{"formula": "cubic ScIrCoGa", "sg": "F-43m, No. 216", "xc": "MACE-MPA-0 (machine-learned potential)", "lowest optical phonon at the zone centre (negative if imaginary) [cm⁻¹]": 159.5}
{"formula": "Ni3TeO6-type ScSbMn2O6", "xc": "PET-OMat-S (machine-learned potential)", "remark": "not the ground state", "lowest optical phonon at the zone centre (negative if imaginary) [cm⁻¹]": 139.0}
{"formula": "TiSi2-type TiGe2", "case": "-1% (001) biaxial strain", "xc": "DFT-LDA", "lowest optical phonon at the zone centre (negative if imaginary) [cm⁻¹]": 97.89}
{"formula": "orthorhombic TaW3Rh2", "sg": "Cmmm, No. 65", "xc": "PET-OMat-S (machine-learned potential)", "lowest optical phonon at the zone centre (negative if imaginary) [cm⁻¹]": 52.98}
{"formula": "monoclinic SrMg3SnN4", "sg": "Cm, No. 8", "case": "(001)-plane biaxial strain: +2.25%, cell clamped out of plane", "xc": "GGA-PBEsol", "lowest optical phonon at the zone centre (negative if imaginary) [cm⁻¹]": 47.35}
{"formula": "trigonal ZnS", "sg": "P3m1, No. 156", "xc": "PET-MAD-S 1.6 (machine-learned potential)", "lowest optical phonon at the zone centre (negative if imaginary) [cm⁻¹]": 27.33}
{"formula": "tetragonal ordered Mg0.5Zn0.5Se", "sg": "P-4m2, No. 115", "case": "shear strain of +1.5% between the [100] and [001] directions", "xc": "GGA-PBEsol", "lowest optical phonon at the zone centre (negative if imaginary) [cm⁻¹]": 69.31, "mean lattice thermal conductivity at 300 K [W/(m K)]": 12.34, "lattice thermal conductivity across the c axis at 300 K [W/(m K)]": 13.12, "lattice thermal conductivity along the c axis at 300 K [W/(m K)]": 10.78, "mean lattice thermal conductivity at 300 K with a single isotope of each element [W/(m K)]": 12.93}
{"formula": "cubic MgScCu2", "sg": "Fm-3m, No. 225", "case": "(111)-plane biaxial strain: +2%, cell clamped out of plane", "xc": "HSE", "lowest optical phonon at the zone centre (negative if imaginary) [cm⁻¹]": 77.95}
{"formula": "CsH2N", "sg": "Cm", "xc": "r²SCAN", "lowest optical phonon at the zone centre (negative if imaginary) [cm⁻¹]": 69.33, "mean electronic relative permittivity": 2.676, "long-wavelength refractive index (mean over directions)": 1.636}
{"formula": "LaHBrI", "sg": "R3m", "xc": "DFT-LDA", "lowest optical phonon at the zone centre (negative if imaginary) [cm⁻¹]": 88.42}
{"formula": "monoclinic YIn2SbTe6", "sg": "Pm, No. 6", "case": "fixed BiIn2SbTe6 cell", "xc": "r²SCAN+rVV10", "lowest optical phonon at the zone centre (negative if imaginary) [cm⁻¹]": 20.00}
{"formula": "orthorhombic BiInSb2Te6", "sg": "Imm2, No. 44", "xc": "GGA-PBEsol", "lowest optical phonon at the zone centre (negative if imaginary) [cm⁻¹]": 24.00}
{"formula": "tetragonal Ag2CdSiSe4", "sg": "I-42m, No. 121", "case": "uniaxial strain ε = +1% along [001]", "xc": "DFT-LDA", "lowest optical phonon at the zone centre (negative if imaginary) [cm⁻¹]": 17.59}
{"formula": "orthorhombic Hg3SSeTe", "sg": "Imm2, No. 44", "xc": "r²SCAN", "lowest optical phonon at the zone centre (negative if imaginary) [cm⁻¹]": 11.84}
{"formula": "Al4TeSeS2", "sg": "R3m", "case": "at 1 GPa", "xc": "r²SCAN+D3(BJ)", "lowest optical phonon at the zone centre (negative if imaginary) [cm⁻¹]": 26.49}
{"formula": "rhombohedral LiCa2AgBr6", "sg": "R3, No. 146", "xc": "HSE", "lowest optical phonon at the zone centre (negative if imaginary) [cm⁻¹]": 38.35}
{"formula": "MnPt2Ga", "sg": "P4/mmm", "xc": "HSE", "remark": "not the ground state", "lowest optical phonon at the zone centre (negative if imaginary) [cm⁻¹]": 82.57}
{"formula": "trigonal In2Ga3AlP6", "sg": "P3m1, No. 156", "xc": "GGA-PBEsol", "lowest optical phonon at the zone centre (negative if imaginary) [cm⁻¹]": 39.61}
{"formula": "hexagonal CsDyS2", "sg": "P63/mmc, No. 194", "xc": "PET-OMat-S (machine-learned potential)", "lowest optical phonon at the zone centre (negative if imaginary) [cm⁻¹]": 33.37}
{"formula": "trigonal La2H2ClI3", "sg": "P3m1, No. 156", "case": "fixed Y2H2ClI3 cell", "xc": "rVV10", "lowest optical phonon at the zone centre (negative if imaginary) [cm⁻¹]": 25.07}
{"formula": "monoclinic Y6Zn4InGa", "sg": "C2/m, No. 12", "xc": "GGA-PBEsol", "lowest optical phonon at the zone centre (negative if imaginary) [cm⁻¹]": 68.67}
{"formula": "CaCu2SiS4", "sg": "I-42m", "case": "+0.8% uniaxial strain along [100]", "xc": "GGA-PBEsol", "lowest optical phonon at the zone centre (negative if imaginary) [cm⁻¹]": 57.61, "mean electronic relative permittivity": 7.087, "long-wavelength refractive index (mean over directions)": 2.662}
{"formula": "tetragonal SrGaAlS4", "sg": "P4/nbm, No. 125", "xc": "GGA-PBEsol", "lowest optical phonon at the zone centre (negative if imaginary) [cm⁻¹]": 58.11, "mean electronic relative permittivity": 5.210, "mean lattice thermal conductivity at 300 K [W/(m K)]": 3.743, "lattice thermal conductivity across the c axis at 300 K [W/(m K)]": 2.393, "lattice thermal conductivity along the c axis at 300 K [W/(m K)]": 6.441, "mean lattice thermal conductivity at 300 K with a single isotope of each element [W/(m K)]": 3.766}
{"formula": "orthorhombic Y2RhSi", "sg": "Amm2, No. 38", "xc": "r²SCAN", "lowest optical phonon at the zone centre (negative if imaginary) [cm⁻¹]": 99.02}